{"compound": "rubidium metatitanate", "space_group": "#64", "method": "DFT (r2SCAN)", "mh* (∥ b) [m_e]": 24, "hole effective mass along the c axis [m_e]": 42}